Calculated properties

monoclinic Pd2S3Cl [C2/m]
functional: rev-vdW-DF2
magnetic moment: 0.00 μ_B/atom

tetragonal FeThLiH5 [P-4m2]
functional: r2SCAN
magnetic moment: 0.00 μ_B/atom

rhombohedral CrMn2I7 [R-3m]
functional: r2SCAN+rVV10
magnetic moment: 1.30 μ_B/atom

orthorhombic GaMgBa [Pnma]
functional: PBE
magnetic moment: 0.00 μ_B/atom